Al2TiLa5C2 (I4/mmm) by r2SCAN (remark: doubtful: the cell and its end members may not have kept one structure) → enthalpy of mixing ΔH_mix from the Pm-3m end members Ti3AlC and La3AlC 96.10 meV per atom